Computed values

Q: What does DFT (PBEsol) give for the band of the Si-O stretch of OH bonded to Si (mixed with the motion of the slab's own bonds; the lower in wavenumber of 2 such; 2 modes per cell) at the reacting site after the step O-H* + O-HfBr3* → (O)2HfBr2* + HBr (earlier: HfBr4 binds at O-H and loses Br as HBr) on a-SiO<sub>2</sub> with 4.1 surface OH sites per nm² (in-plane cell area of 1.5 nm²) (remark: one small patch, and a learned potential made the glass; the product may have lower forms)?
A: The bond length averaged over the stretching bonds is 1.627 angstrom.